Formula  Symmetry  Case  Method  Result
GeSi2N4  Pm, #6  -  PBEsol  a-axis lattice constant 7.740 Å; unit-cell edge length b 2.966 Å; c 7.768 Å; angle β between the conventional lattice vectors a and c 119.7 degrees
ScZnInO4  R3m, #160  -  PBEsol  a-axis lattice constant 3.401 Å; c 26.43 Å; theoretical density 5.443 g/cm3; mean NN distance 2.029 Å; closest atom–atom distance 1.963 Å
Zn2SSe  P3m1, #156  -  PBEsol  a-axis lattice constant 3.876 Å; c 6.372 Å; theoretical density 4.842 g/cm3; mean NN distance 2.349 Å; closest atom–atom distance 2.319 Å
In3P2Sb  P3m1, #156  Ge substituting for Sb, 1 in 4  r²SCAN  a-axis lattice constant 4.272 Å; c 10.66 Å; ⟨d⟩ from the doped site to its 4 NNs 2.601 Å; relative change in volume per atom -2.281 %